r²SCAN predicts that ordered CsRu₂As₁.₅P₀.₅ in Amm2, orthorhombic has a ΔHf of -0.57 eV atom⁻¹. r²SCAN gives substitutional nitrogen on the oxygen site (NO) in BaH₄O₂Br₂ in C2/c, monoclinic (1-in-16 replacement) a theoretical HOMO-LUMO gap of 1.980 eV. GGA-PBEsol gives Ca₃Ni₂Ga₄ (010) in C2/m, monoclinic (4.3-Å-thick slab) an electron work function of 3.04 eV. r2SCAN+D3(BJ)-ATM predicts that the (100) surface of CuTa2O6 in Imm2 (11.3 Å film) has a net magnetization of 0.11 μB per atom. HSE gives ordered Mg₀.₂₅Hg₀.₂₅Zn₀.₅Te₀.₇₅Se₀.₂₅ in Cm, monoclinic a theoretical band gap of 1.69 eV. LDA predicts that the (100) facet of Pd₂Si (palladium silicide) in P4/nmm, tetragonal (9.3-Å-thick slab) has an electron work function of 4.81 eV. In the lab, Pd2Si (P-62m) shows a work function of 5.1 eV (approximate mid-value of reported values). MACE-MPA-0 (machine-learned potential) predicts that Al₂GeO₅ in Cmcm, orthorhombic has a lowest ω_opt(Γ) (< 0 if imaginary) of 149.6 cm⁻¹. HSE gives WPt₁₂ (001) in Im3̄, cubic (11.1-Å-thick slab) an electron work function of 5.46 eV. r²SCAN gives chalcopyrite GaAs₀.₅Sb₀.₅ a unit-cell parameter a of 5.914 Å and a cell length c of 11.74 Å. r²SCAN predicts that substitutional silicon on the gallium site (SiGa) (8-fold site) in MgCo₄Ga₃ in R3̄m, rhombohedral (1-in-12 replacement) has a unit-cell parameter a of 4.045 Å, a cell length c of 19.81 Å, a ⟨dNN⟩ (dopant site, 8-fold coordination) of 2.381 Å and a volume change per atom of -0.698 %. HSE gives Au substituting for Sn in L12 Pt3Sn in Pm-3m (1 in 8) a substitutional energy of 2.45 eV. GGA-PBEsol gives substitutional hafnium on the scandium site (HfSc) (12-fold site) in Sc₆ZnSb₂ in P6̄2m, hexagonal (16.7% Hf doping) a N(E) within ~0.4 eV of EF of 1.251 states/eV per atom.